Calculated properties

AM05 gives Sn$_{2}$BiAuCu (P3m1, trigonal) an E$_{form}$ of 0.10 eV/atom.
HSE predicts that Mo$_{2}$VPb$_{2}$Se$_{10}$ (P$\bar{3}$m1, trigonal) (remark: doubtful: it includes the strain energy of another functional's geometry) has an E$_{form}$ of -0.19 eV/atom.
GGA-PBEsol gives CdZn$_{3}$S$_{2}$Se$_{2}$ (R$\bar{3}$m, rhombohedral) an E$_{form}$ of -0.47 eV/atom.
vdW-DF-C09 gives AlMn$_{3}$V$_{2}$ (P4/mmm, tetragonal) (remark: doubtful: it includes the strain energy of another functional's geometry) an E$_{form}$ of -0.12 eV/atom.
RPA@r²SCAN gives Ir$_{5}$Rh$_{3}$ (I$\bar{4}$m2, tetragonal) (remark: doubtful: it includes the strain energy of another functional's geometry) an E$_{form}$ of -0.02 eV/atom.
MACE-MPA-0+D3(BJ) (machine-learned potential) gives AsSeCl (P21/m) an E$_{form}$ of -0.46 eV/atom.
PET-MAD-S 1.6 (machine-learned potential) gives Te$_{3}$Bi$_{4}$ (R$\bar{3}$m, rhombohedral) (remark: doubtful: it includes the strain energy of another functional's geometry) an E$_{form}$ of -0.20 eV/atom.
HSE predicts that Al$_{4}$Ir$_{6}$Rh$_{3}$Ag$_{3}$ (Cm, monoclinic) (remark: doubtful: it includes the strain energy of another functional's geometry) has an E$_{form}$ of -0.22 eV/atom.
r²SCAN predicts that NiCo$_{2}$Ir (I4/mmm, tetragonal) (remark: doubtful: a missing or small moment may come from starting with too little spin, or none) has an E$_{form}$ of 0.19 eV/atom.
GGA-PBEsol predicts that Cu$_{3}$NiCo (Cm, monoclinic) has an E$_{form}$ of 0.04 eV/atom.
GGA-PBEsol predicts that Al$_{2}$MgCo$_{4}$Mn (Pmmm, orthorhombic) has an E$_{form}$ of -0.25 eV/atom.
OFR2 predicts that CoFe$_{6}$Si (P4/mmm, tetragonal) (remark: doubtful: it includes the strain energy of another functional's geometry) has an E$_{form}$ of -0.15 eV/atom.
optB88-vdW gives Al$_{7}$P$_{4}$Sb$_{3}$ (R3m, rhombohedral) an E$_{form}$ of -0.46 eV/atom.
DFT-LDA predicts that Zn$_{2}$MgCa$_{3}$N$_{2}$As$_{2}$ (Pm, monoclinic) (remark: doubtful: it includes the strain energy of another functional's geometry) has an E$_{form}$ of -0.88 eV/atom.
r²SCAN+SOC predicts that In4BiSe3 (I4/mmm) (remark: doubtful: it includes the strain energy of another functional's geometry) has an E$_{form}$ of -0.42 eV/atom.
vdW-DF-cx predicts that WTi$_{2}$ZrC$_{4}$ (C2/m, monoclinic) (remark: doubtful: it includes the strain energy of another functional's geometry) has an E$_{form}$ of -0.73 eV/atom.
PET-OMat-S (machine-learned potential) gives CdLiSeH (R$\bar{3}$m, rhombohedral) an E$_{form}$ of -0.46 eV/atom.
HSE gives HgSn$_{2}$PbSe$_{4}$ (Cmmm, orthorhombic) (remark: doubtful: it includes the strain energy of another functional's geometry) an E$_{form}$ of -0.37 eV/atom.
rev-vdW-DF2 predicts that NaS$_{2}$TaO$_{7}$ (Cmcm, orthorhombic) has an E$_{form}$ of -1.97 eV/atom.
HSE06+D3(BJ) gives Zn$_{2}$SnMgO$_{4}$ (Imm2, orthorhombic) (remark: doubtful: it includes the strain energy of another functional's geometry) an E$_{form}$ of -1.45 eV/atom.
PET-OMAD-S (machine-learned potential) predicts that Sn$_{2}$HgMgSb$_{4}$ (I$\bar{4}$, tetragonal) has an E$_{form}$ of -0.02 eV/atom.
rVV10 predicts that C6H11NO5 (P1) has an E$_{form}$ of -0.58 eV/atom.
SevenNet-0+D3(BJ) (machine-learned potential) predicts that Rb4HfTe4 (I-42m) has an E$_{form}$ of -0.86 eV/atom.
PET-MAD-S 1.6 (machine-learned potential) gives In$_{3}$KAs$_{2}$Se$_{2}$ (P$\bar{4}$m2, tetragonal) an E$_{form}$ of -0.69 eV/atom.
rev-vdW-DF2 gives TiMo$_{2}$Se$_{3}$Te$_{3}$ (Cm, monoclinic) an E$_{form}$ of -0.57 eV/atom.
r²SCAN+D3(BJ) predicts that Pt$_{4}$TaSe$_{8}$Te$_{2}$ (P3m1, trigonal) has an E$_{form}$ of -0.46 eV/atom.
DFT-LDA predicts that AuY$_{3}$Mg$_{3}$Si$_{2}$ (P$\bar{6}$2m, hexagonal) has an E$_{form}$ of -0.76 eV/atom.
PET-OMat-S (machine-learned potential) predicts that ReMo$_{4}$ (I4/m, tetragonal) has an E$_{form}$ of 0.02 eV/atom.
r²SCAN+rVV10 gives PdS$_{2}$F$_{6}$ (P$\bar{1}$, triclinic) (remark: doubtful: it includes the strain energy of another functional's geometry) an E$_{form}$ of -1.42 eV/atom.
GGA-PBEsol gives Si3NbHf2N6 (P3m1) an E$_{form}$ of -0.89 eV/atom.
PET-OMAD-S (machine-learned potential) predicts that GaAu$_{3}$Mg$_{4}$ (R$\bar{3}$m, rhombohedral) has an E$_{form}$ of -0.49 eV/atom.
HSE gives TaHf$_{3}$S$_{5}$Te$_{3}$ (P3m1, trigonal) (remark: doubtful: it includes the strain energy of another functional's geometry) an E$_{form}$ of -1.26 eV/atom.